near-interfacial O_i defect in an a-HfO2/a-In3GaZn2O8 stack, depth 4.3 Å in a-In3GaZn2O8 from interface 2, q = +2: 1 In and 2 O neighbours, q = -2: 3 In and 1 Zn neighbours; TASK (remark: one site in one model; one charge is only metastable; the glass itself may hold the carrier; its depth differs with its charge; the same calculation in HSE06 missed its lab check); E_t − E_v (+1/0), a-In3GaZn2O8: -0.68 eV